{"compound": "the reaction Ir(Me-amd)(CO)2* → Ir(CO)2* + Me-amd* on Ir(111) precovered with 11.2 Al per nm²", "system": "1.61 nm² cell, Me-amd: N,N'-dimethylacetamidinate", "method": "RPBE//rev-vdW-DF2", "remark": "the surface itself rearranges; the search may have missed a lower arrangement of the layer; it binds differently on the clean surface", "change in transition-state energy from the clean surface, with both energies relative to the gas [eV]": -1.33}
{"compound": "splitting of surface-bound SiHCl3 into adsorbed SiHCl2 and one chlorine adatom on the silicon-terminated (110) face of Mo3Si precovered with 5.9 iodine atoms per square nanometer", "system": "1.35 nm² cell", "method": "r²SCAN+rVV10//rev-vdW-DF2", "remark": "the same calculation in rev-vdW-DF2 missed its lab check on clean surfaces' barriers; the layer rearranges into a higher form than its reference, and a lower one may exist; only an estimate, as no saddle converged; it binds differently on the clean surface; the clean surface's value is doubtful", "change in transition-state energy from the clean surface, with both energies relative to the gas [eV]": 2.39}
{"compound": "*CH3CH2I → *CH3CHI + *H on Mo(110) predosed with chlorine to 8.9 atoms nm⁻²", "system": "1.12 nm² cell", "method": "rev-vdW-DF2", "remark": "this method missed its lab check on clean surfaces' barriers; the layer rearranges into a higher form than its reference, and a lower one may exist; the clean surface's value is doubtful; it binds differently on the clean surface", "change in transition-state energy from the clean surface, with both energies relative to the gas [eV]": 2.63}
{"compound": "reaction Ru(cymene)(tmm)* → Ru(tmm)* + cymene* on Ru(0001) precovered with 10.1 H per nm²", "system": "1.59 nm² cell, cymene: p-cymene, tmm: trimethylenemethane", "method": "optB88-vdW//rev-vdW-DF2", "remark": "the same calculation in rev-vdW-DF2 missed its lab check on clean surfaces' barriers; the search may have missed a lower arrangement of the layer; DFT didn't follow the whole path; the clean surface's value is doubtful", "change in transition-state energy from the clean surface, with both energies relative to the gas [eV]": 0.58}
{"compound": "reaction Rh(CH2CHCHCH2)(Cp)* + O* → Rh(cyclo[CCHCHCHCH])(CH2CHCHCH2)* + OH* on Rh(211) precovered with 7.9 O per nm²", "system": "1.78 nm² cell", "method": "RPBE//rev-vdW-DF2", "remark": "the barrier may be too high, as the path starts above the reactants' lowest state; the surface itself rearranges; the layer rearranges into a higher form than its reference, and a lower one may exist; the clean surface's cell may differ in width; it binds differently on the clean surface", "change in transition-state energy from the clean surface, with both energies relative to the gas [eV]": 3.22}
{"compound": "reaction NiCp2* → Ni(cyclo[CCHCHCHCH])(Cp)* + H* on Ni/Si-terminated NiSi(111) precovered with 7.8 Ni per nm²", "system": "1.54 nm² cell", "method": "r²SCAN+rVV10//rev-vdW-DF2", "remark": "the same calculation in rev-vdW-DF2 missed its lab check on clean surfaces' barriers; the barrier may be far too high, as the path may not begin at the reactant's lowest pose; it binds differently on the clean surface", "change in transition-state energy from the clean surface, with both energies relative to the gas [eV]": -1.13}
{"compound": "the reaction Ni(Me-amd)2* → Ni(CH3NC(CH3)NCH2)(Me-amd)* + H* on Al/Ni-terminated NiAl(110) precovered with 11.0 H per nm²", "system": "1.64 nm² cell, Me-amd: N,N'-dimethylacetamidinate", "method": "rev-vdW-DF2", "remark": "this method missed its lab check on clean surfaces' barriers; the clean surface was searched harder than the layer", "change in transition-state energy from the clean surface, with both energies relative to the gas [eV]": 0.80}
{"compound": "the reaction SiH3CH3* → SiH2CH3* + H* on Si-terminated C54-TiSi2(111) precovered with 8.8 Si per nm²", "system": "1.36 nm² cell", "method": "RPBE//rev-vdW-DF2", "remark": "it binds differently on the clean surface; the clean surface's value is doubtful", "change in transition-state energy from the clean surface, with both energies relative to the gas [eV]": 0.86}
{"compound": "dissociation of adsorbed SiH2I2 into adsorbed SiH2I and adsorbed I on the Si-terminated (011) surface of PtSi (b < a < c setting) precovered with 15.8 Si per nm²", "system": "1.58 nm² cell", "method": "optB88-vdW//rev-vdW-DF2", "remark": "the same calculation in rev-vdW-DF2 missed its lab check on clean surfaces' barriers; the search may have missed a lower arrangement of the layer; it binds differently on the clean surface", "change in transition-state energy from the clean surface, with both energies relative to the gas [eV]": 0.08}
{"compound": "SiH3Cl(ads) → SiH2Cl(ads) + H(ads) on Si-terminated IrSi(011), axes b < a < c, at an F precoverage of 10.2 nm⁻²", "system": "1.57 nm² cell", "method": "RPBE//rev-vdW-DF2", "remark": "the layer has a lower arrangement that the search missed; the saddle has no imaginary mode on a rigid slab; the surface itself rearranges; counts from the reactant's rearranged layer; the top may be too high, as its layer is in a higher form than the reactant's; the search may have missed a lower arrangement of the layer; may include a further rebuilding of the surface; DFT didn't follow the whole path; the clean surface's value is doubtful", "change in transition-state energy from the clean surface, with both energies relative to the gas [eV]": 0.40}
{"compound": "the reaction CoH(PF3)4* → Co(PF3)4* + H* on Co/Si-terminated CoSi(100) precovered with 20.5 Co per nm²", "system": "1.56 nm² cell", "method": "rev-vdW-DF2", "remark": "this method missed its lab check on clean surfaces' barriers; it binds differently on the clean surface; the clean surface's value is doubtful", "change in transition-state energy from the clean surface, with both energies relative to the gas [eV]": -0.10}
{"compound": "dissociation of adsorbed Al(CH3)2Cl into adsorbed Al(CH3)Cl and CH3 on the Al-terminated Al3Ta(110) surface precovered with 17.2 aluminum atoms per nm²", "system": "1.4 nm² cell", "method": "optB88-vdW//rev-vdW-DF2", "remark": "the same calculation in rev-vdW-DF2 missed its lab check on clean surfaces' barriers; the clean surface was searched harder than the layer; the clean surface's value is doubtful", "change in transition-state energy from the clean surface, with both energies relative to the gas [eV]": 0.46}